crystal & symmetry & functional & remark & enthalpy of formation [eV/atom] & lab value \\
\hline
monoclinic Ag2B2SeTe3 & C2 & MACE-MPA-0 (machine-learned potential) & - & 0.15 & - \\
rhombohedral In2Al3As2Sb3 & R3m & DFT (LDA) & - & -0.20 & - \\
Pb4HgS2Se3 & R3m & DFT (r2SCAN) & - & -0.42 & - \\
monoclinic Fe5Ga & C2/m & DFT (PBEsol) & - & -0.09 & - \\
tetragonal HfNbCu & P4/nmm & DFT (PBEsol) & - & -0.10 & - \\
trigonal MgBe2As2 & P-3m1 & DFT (PBEsol) & - & -0.34 & - \\
tetragonal KGaPo2 & I4/mcm & PET-MAD-S 1.6 (machine-learned potential) & - & -0.67 & - \\
Ga2AlP2Sb & I-4m2 & PBEsol+D3(BJ) & - & -0.26 & - \\
tetragonal Ag2NiCu & P4/mmm & hybrid DFT (HSE06) & doubtful: it includes the strain energy of another functional's geometry & 0.23 & - \\
rhombohedral Cr2Ge2STe3 & R3m & DFT (r2SCAN) & - & -0.21 & - \\
trigonal Ga5AlAs6 & P31m & hybrid DFT (HSE06) & doubtful: it includes the strain energy of another functional's geometry & -0.48 & - \\
triclinic Mg2Au4Se5S3 & P1 & optPBE-vdW & doubtful: it includes the strain energy of another functional's geometry & -0.42 & - \\
BaZn2AlSn & I4mm & SevenNet-0 (machine-learned potential) & doubtful: it relaxed to a cell whose proportions differ from the given one's by over 8% & -0.37 & - \\
tetragonal TaW2Ga & P4/mmm & hybrid DFT (HSE06) & - & 0.08 & - \\
cubic MgZn3Te4 & P-43m & WC & - & -0.39 & - \\
MoRhCu2 & P4/mmm & hybrid DFT (HSE06) & doubtful: it relaxed to a cell whose proportions differ from the given one's by over 8% & 0.31 & - \\
Zn4HgSTe4 & R3m & DFT (LDA) & - & -0.40 & - \\
monoclinic CaPb2SnTe4 & P2/m & DFT (r2SCAN) & - & -0.79 & - \\
MgPtCu2 & P4/mmm & WC & - & -0.38 & - \\
epsilon-InSe & P-6m2 & rVV10 & - & -0.48 & InSe (phase not stated): formation enthalpy -120 kJ/mol, or -0.622 eV/atom \\
rhombohedral Y2TeH4 & R-3m & MACE-MPA-0 (machine-learned potential) & - & -0.88 & - \\
Hf4CB3 & P4/mmm & DFT (r2SCAN) & - & -0.63 & - \\
monoclinic Cu2ZnAl2Se5 & Cm & optPBE-vdW & - & -0.67 & - \\
rhombohedral Ir2TiAl4 & R-3m & TM & doubtful: it includes the strain energy of another functional's geometry & -0.74 & - \\
trigonal MgTlO6Cl & P312 & MACE-MPA-0 (machine-learned potential) & - & -0.46 & - \\
monoclinic AgAuAs2O4 & Pm & hybrid DFT (HSE06) & - & -0.65 & - \\
orthorhombic Cu2SiSe3 & Imm2 & r2SCAN+SOC & - & -0.34 & - \\
cubic TiMnNiAl & F-43m & DFT (r2SCAN) & - & -0.40 & - \\
trigonal NbWSiC3 & P3m1 & DFT (r2SCAN) & - & 0.15 & - \\
Rb2MgSiSe4 & I-42m & DFT (PBEsol) & - & -1.02 & - \\
rhombohedral HfNb2C2 & R-3m & hybrid DFT (HSE06) & doubtful: it includes the strain energy of another functional's geometry & -0.82 & - \\
hexagonal ScMnPb & P63/mmc & MACE-MPA-0 (machine-learned potential) & - & -0.09 & - \\